Calculated properties

monoclinic La$_{6}$InTe$_{5}$ (space group C2/m, No. 12) by r2SCAN+rVV10 => distance between the nearest lanthanum and indium atoms 3.19 Å, distance between the nearest lanthanum and tellurium atoms 3.24 Å
monoclinic Ag$_{2}$TeO$_{3}$ (space group P2$_{1}$/c, No. 14) by DFT-r2SCAN => calculated smallest same-k valence-to-conduction gap with SOC 2.17 eV
hexagonal Nb$_{4}$ZnC$_{2}$Sb (space group P$\bar{6}$m2, No. 187) by DFT-r2SCAN => Nb 4d PDOS per atom integrated over occupied states 4.2, barycentre of the filled part of the Nb 4d band referenced to the Fermi energy -3.10 eV, Zn 3d PDOS per atom integrated over occupied states 9.9, barycentre of the filled part of the Zn 3d band referenced to the Fermi energy -6.93 eV, C 2p PDOS per atom integrated over occupied states 3.2, barycentre of the filled part of the C 2p band referenced to the Fermi energy -4.57 eV
monoclinic RaPu(PO$_{4}$)$_{2}$ (space group C2/c, No. 15) by r2SCAN+U => magnetic polarization J 0.29 T
monoclinic CsRb$_{3}$Cd$_{2}$Pb$_{2}$ (space group Pm, No. 6) by r2SCAN shifted to the HSE06 gap => static refractive index n(0) 3.49, high-frequency relative permittivity 12.1, n(589 nm) 3.40, optical anisotropy Δn in the long-wavelength limit 0.780, birefringence (λ = 589 nm) 1.736, photon energy hν at the 1 per micron onset of direct absorption 0.74 eV
rhombohedral Ca$_{4}$AuBi$_{2}$ (space group R$\bar{3}$m, No. 166) by r2SCAN+rVV10 => real part of the dielectric function at 633 nm 9.7, optical dielectric constant (imaginary part, 633 nm) 7.8
triclinic ZnInGaTe$_{3}$S (space group P1, No. 1) by r2SCAN+rVV10 shifted to the HSE06 gap => n (λ = 589 nm, E at 56° to b) 3.15, n (λ = 589 nm, E at 36° to a) 3.24, principal refractive index at 589 nm (axis inclined 49° to c) 3.47
orthorhombic Ca$_{3}$BiSb (space group Pmmn, No. 59) by r2SCAN+rVV10 => mean Bader effective charge Q$_{B}$ of Ca 1.39 e, mean Bader effective charge Q$_{B}$ of Bi -2.06 e, mean Bader effective charge Q$_{B}$ of Sb -2.10 e